First-principles data

When the recoil ejection of WH from the surface of initially adsorbate-free W(110) slab with H added at an areal density of 4.7 nm⁻² (whole WH group kicked away from the surface along its normal, ligands shared with neighbours included, 10 W-W, 1 W-H and 2 H-W surface bonds, W 1.11 Å below the topmost atom, 0.85 nm² slab cell at 0 K, single trajectory, 11.4 eV recoil, fragment = kicked atoms and clinging ligands, less whatever has broken away) is calculated with r2SCAN molecular dynamics, the force pulling the departing fragment back (at 164.76 fs) is 0.77 eV/Å, the force pulling the departing fragment back (at 217.18 fs) is 0.37 eV/Å and the force pulling the departing fragment back (at 277.25 fs) is 0.25 eV/Å.
When HF attack on a Zn(OH)(H2O)2-SH cluster representing ZnS with Zn–S bond rupture in aqueous medium (3 additional explicit water molecules, 1 M etchant, pathway in which the metal first binds the incoming group) is calculated with LC-ωPBE-D3(BJ)/SMD//B3LYP-D4 (remark: this method missed its lab check; includes the metal's uptake of water; the metal may hold too few waters), the Gibbs energy of the reactant complex relative to the separated reactants (25 °C) is -35.1 kJ/mol, the Gibbs energy of the first transition state relative to the separated reactants (Zn-F forms, 25 °C) is -2.2 kJ/mol, the Gibbs energy of the intermediate relative to the separated reactants (with the bond whole and a new group other than water on the metal, 25 °C) is -37.4 kJ/mol, the Gibbs energy of the second transition state relative to the separated reactants (Zn-S breaks, 25 °C) is 37.1 kJ/mol and the Gibbs energy of the product complex relative to the separated reactants (25 °C) is 20.1 kJ/mol.
When an O atom (in C5HF6O2; bonded to C, and to 2 Hf of the surface) of reacted hexafluoroacetylacetone (enol) (split into C5HF6O2 (on Hf and O) and H (on O)) on pristine (001) facet of m-HfO2 (θ = 0.95 nm⁻²) is calculated with r2SCAN+rVV10 (remark: the surface is metastable, as it has a lower form; other products may be lower), the bond length O-C is 1.42 Å, the shortest bond length O-Hf (to the surface) is 2.09 Å, the longest bond length O-Hf (to the surface) is 2.25 Å and the height above the adsorbate-free surface's top heavy atom is -0.1 Å.
When the gas-phase ion-pair formation e⁻ + SbCl2(OiPr) → SbCl(OiPr)⁺ + Cl⁻ + e⁻ is calculated with B2GP-PLYP-D3(BJ)//ωB97X-D3(BJ) (remark: not checked against measurements), the thermochemical threshold energy at 0 K is 7.37 eV.